Computed values

Mo4Rh (R-3m, rhombohedral) by DFT-PBEsol => bulk modulus 272 GPa
CaMg2N2 (P-3m1, trigonal), -1.5% uniaxial strain along [0001] by DFT-PBEsol => energy difference ΔE with respect to the unstrained lattice 1.444 meV per atom, axial stress under uniaxial loading (tensile positive) -2.323 GPa